Computed values

Formula  Space group  Theory  Atomic volume [Å³ per atom]
Al3BP3As  Pmm2  HSE06  18.6
CuAu3Li16  I4/m  PBEsol  15.6